We ran PET-OMat-S (machine-learned potential) on ZrNi2Si2 (space group I4/mmm) (-1.5% biaxial strain in the (110) plane) and found that its energy relative to the unstrained cell is 5.354 meV/atom and its mean in-plane stress, positive in tension is -4.196 GPa. We ran TM on Ba2SrNa (space group Pmmm) (lattice fixed to that of Ba2SrCa) and found that its density of states within about 0.2 eV of the Fermi level is 1.182 states/eV per atom and its mean Fermi velocity is 2.804 10⁵ m/s. We ran mBEEF on VNb4N5 (space group P-6m2) and found that its volume is 10.3 Å³/atom. When SrSiAs2 (space group I-42d) is calculated with HLE16, the mean electronic relative permittivity is 8.865 and the long-wavelength refractive index (mean over directions) is 2.978. When Hf6NiGe2 (space group P-62m) is calculated with HSE12s, the volume is 19.1 Å³/atom. We ran r2SCAN+SOC on HfCuGe (space group P4/nmm) and found that its volume is 15.8 Å³/atom. We ran HSE06 on B2PAs (space group Pmc21) (+2.4% biaxial strain in (001), no Poisson relaxation) (remark: without LO-TO splitting) and found that its highest zone-center phonon frequency is 770 cm-1. We ran r2SCAN on Ni2AuSn (space group Fm-3m) and found that its volume is 14.4 Å³/atom. When Zr2GaSb3 (space group P-4m2) is calculated with PBEsol, the calculated band gap is 0.00 eV. When Sr2Ir2GaSi (space group P4mm) is calculated with PBEsol, the lowest optical phonon at the zone centre (negative if imaginary) is 104.3 cm⁻¹, the resistivity from phonons at 300 K (in the basal plane) is 32.66 μΩ cm, the resistivity from phonons at 300 K (along c) is 22.82 μΩ cm, the electron-phonon coupling constant λ is 0.251 and the electrons' mean free path at 300 K is 7.714 nm. We ran HSE06 on WCuAl (space group P4/nmm) and found that its density of states within about 0.4 eV of the Fermi level is 0.258 states/eV per atom. When FeZn (space group Pm-3m) is calculated with LDA, the density of states within about 0.2 eV of the Fermi level is 0.902 states/eV per atom, the mean Fermi velocity is 2.828 10⁵ m/s, the spin polarisation near the Fermi level is -76.25 % and the largest spin moment on one atom is 1.726 μB.